Simulation summary

## Cd3ZnTe4 (Cm), +3% biaxial strain in the (001) plane
r²SCAN results
volume: 34.4 Å³/atom

## orthorhombic magnesium copper phosphide MgCuP (Pnma)
SevenNet-l3i5 (machine-learned potential) results
volume: 14.9 Å³/atom